## unpassivated (0001) face of hexagonal La$_2$O$_3$, ordered monolayer of the carboxylic acid C7H6O2 (R-COOH → RCOO* + H*, R = phenyl, H* on a surface anion), Γ = 4.99 molecules nm⁻², 2/cell
r²SCAN+rVV10 on rev-vdW-DF2 geometries results
remark: this kind of calculation missed its lab check; such changes were mostly too negative; includes a rearrangement of the surface
change in work function after coating, taken as the vacuum-level step with band bending neglected: -0.80 eV

## clean platinum (111) surface, ordered monolayer of the thiol C12H23F3S (R-SH → RS* + ½ H2, R = 12,12,12-trifluorododecyl), Γ = 5 molecules nm⁻², 1/cell
BEEF-vdW on rev-vdW-DF2 geometries results
remark: this kind of calculation missed its lab check; such changes were mostly too negative
WF shift vs. uncoated substrate: -0.39 eV

## pristine α-Al$_2$O$_3$(1-102), ordered monolayer of the alcohol C8H18O (R-OH → RO* + H*, R = octyl, H* on a surface anion), Γ = 2.74 molecules nm⁻², 2/cell
BEEF-vdW on rev-vdW-DF2 geometries results
remark: this kind of calculation missed its lab check; such changes were mostly too negative
change in work function after coating, taken as the vacuum-level step with band bending neglected: -0.46 eV

## clean rhodium (111) surface, ordered monolayer of the carboxylic acid C13H10O2 (R-COOH → RCOO* + ½ H2, R = biphenyl-4-yl), Γ = 3.22 molecules nm⁻², 1/cell
optB88-vdW on rev-vdW-DF2 geometries results
remark: this kind of calculation missed its lab check; such changes were mostly too negative; noisy by about 0.05 eV
WF shift vs. uncoated substrate: -1.38 eV

## clean silver (111) surface, ordered monolayer of the phosphonic acid C6H7O3P (R-PO(OH)2 → RPO3H* + ½ H2, R = phenyl), Γ = 3.97 molecules nm⁻², 2/cell
r²SCAN+rVV10 on rev-vdW-DF2 geometries results
remark: this kind of calculation missed its lab check; such changes were mostly too negative
WF shift vs. uncoated substrate: -0.62 eV

## bare AlN(10-10), ordered monolayer of the sulfonic acid C12H26O3S (R-SO3H → RSO3* + H*, R = dodecyl, H* on a surface anion), 4.32 molecules per nm², 2 per cell
BEEF-vdW on rev-vdW-DF2 geometries results
remark: this kind of calculation missed its lab check; such changes were mostly too negative
change in work function after coating, taken as the vacuum-level step with band bending neglected: -0.48 eV

## bare Cu(100), ordered monolayer of the phosphonic acid C6H2F5O3P (R-PO(OH)2 → RPO3H* + ½ H2, R = pentafluorophenyl), 3.94 molecules per nm², 2 per cell
r²SCAN+rVV10 on rev-vdW-DF2 geometries results
remark: this kind of calculation missed its lab check; such changes were mostly too negative
WF shift vs. uncoated substrate: -0.15 eV